cubic W-Ru-Al compound WRu2Al [Fm-3m, no. 225] was studied in PBEsol, where its cell volume per atom equals 14.0 Å3/atom.
Within rVV10, a neutral hafnium-on-titanium antisite in monoclinic ordered Hf0.5Ti0.5SSe [C2/m, no. 12] (36-atom supercell, elemental reference states) is found to have an E_f of -0.60 eV.
Within PBEsol, a neutral Ni-on-Ta antisite in TaNiSi [Pnma] (24-atom cell) is found to have a density of electronic states g(E) within roughly 0.4 eV on either side of the Fermi level of 0.551 states/eV per atom.
A neutral vacancy on the oxygen sublattice (site 2 of 2) in tetragonal ScGe2TaO8 [I-4, no. 82] (24 atoms/cell) was studied in PBEsol, where its calculated largest energy gap near the Fermi level equals 2.314 eV and its calculated gap between the highest occupied and lowest unoccupied levels equals 2.314 eV.
Within HSEsol, a (10-10)-oriented rhombohedral nickel subselenide surface [R32, no. 155] (6.9 Å thin film) (remark: doubtful: it includes the strain energy of another functional's geometry) is found to have a surface energy σ of 0.96 J m-2.
A neutral Mg vacancy (4-fold site) in Mg6YAg4 [P-6m2] (33-atom cell) was studied in PBEsol, where its density of electronic states g(E) within roughly 0.4 eV on either side of the Fermi level equals 0.440 states/eV per atom.
A neutral vacancy on the molybdenum sublattice (site 2 of 2) in monoclinic Mo-Ru-Rh-Co compound MoRuRhCo [Pm, no. 6] (32 atoms/cell) was studied in r²SCAN, where its density of electronic states g(E) within roughly 0.4 eV on either side of the Fermi level equals 0.772 states/eV per atom, its spin polarisation in the vicinity of the Fermi level equals -12.83 %, its total magnetic moment per cell equals 11.03 μB and its largest single-site spin moment (m_max) equals 1.781 μB.
Within r²SCAN, the (110) surface of W4Rh5Zn [P4/mmm] (5.8 Å film) is found to have a surface energy σ of 3.10 J m-2.
Within HISS, sulfur-site selenium in monoclinic LiSbS [P21/m, no. 11] (site fraction 1/8) is found to have a calculated gap between the highest occupied and lowest unoccupied levels of 0.051 eV.
tetragonal Mo-Cr compound Mo4Cr3 [I4/mmm, no. 139] was studied in r²SCAN, where its unit-cell parameter a equals 3.032 Å and its cell length c equals 21.17 Å.
Within PET-OMat-S (machine-learned potential), selenium-site carbon in tetragonal Y5NiSe4 (yttrium nickel selenide) [I4/m, no. 87] (site fraction 1/12) is found to have a substitutional energy of 3.02 eV.
The (001) surface of LaRh4Sn6 [I-42m] (14.4 Å film) was studied in r2SCAN+SOC, where its density of electronic states g(E) within roughly 0.2 eV on either side of the Fermi level equals 0.514 states/eV per atom.